First-principles data

Y2O2S (P63/mmc, no. 194) | r2SCAN | density 4.86 g/cm³ | cohesive energy 6.88 eV/atom; vs experiment: Y2O2S (hexagonal, P-3m1): density 4.89 g/cm³
Mg5In4Ga4Se17 (I-4, no. 82) | r2SCAN+rVV10 | density 4.60 g/cm³ | cohesive energy 3.53 eV/atom
MgZn17P4Se4S8 (P-42m, no. 111) | r2SCAN+rVV10 | density 4.54 g/cm³ | cohesive energy 3.08 eV/atom
TcSi23O44(BO3) (P1, no. 1) | r2SCAN | density 2.72 g/cm³ | energy above competing phases 88 meV/atom | cohesive energy 6.39 eV/atom
TaRu2Zn (Fm-3m) | r2SCAN | density 12.86 g/cm³ | energy above competing phases 8 meV/atom | cohesive energy 5.90 eV/atom | states at Fermi level 0.83 per eV per atom
Rb2BaCu4O8 (C2/m, no. 12) | r2SCAN | density 4.53 g/cm³ | energy above competing phases 37 meV/atom | cohesive energy 4.03 eV/atom
La2Cu2Te (R-3m, no. 166) | r2SCAN | density 6.70 g/cm³ | energy above competing phases 30 meV/atom | cohesive energy 4.41 eV/atom | states at Fermi level 0.85 per eV per atom
HfTa2C3 (P4/nmm, no. 129) | r2SCAN | density 13.84 g/cm³ | energy above competing phases 27 meV/atom | cohesive energy 8.34 eV/atom | states at Fermi level 0.28 per eV per atom